First-principles data

| formula | system | method | remark | shortest bond length In-O [Å] | longest bond length In-O [Å] | bond length In-O (to the adsorbate) [Å] |
|---|---|---|---|---|---|---|
| clean bixbyite In2O3(111) surface | surface In atom (bonded to 5 O, and to O of the adsorbate; 0.8 Å below the adsorbate-free surface's top heavy atom; one of 2 alike) beside intact adsorbed HCOOH, at a coverage of 0.56/nm² | r2SCAN+rVV10 | at best metastable, as a reacted form is lower; a bond of the surface opens | 2.14 | 2.28 | 2.19 |